When the reactant-complex minimum on the gas-phase potential energy surface for the oxidative addition Pt(CH3)2 + H2S → PtH(CH3)2(SH) (total electron spin 0) is calculated with ωB97X-D3(BJ), the S-H distance (bond that the reaction breaks) is 1.35 Å, the S-H Mayer bond order (bond that the reaction breaks) is 0.95, the Pt-S distance (bond that the reaction forms) is 2.36 Å, the Pt-S Mayer bond order (bond that the reaction forms) is 0.59, the Pt-H distance (bond that the reaction forms) is 3.03 Å and the Pt-H Mayer bond order (bond that the reaction forms) is 0.00.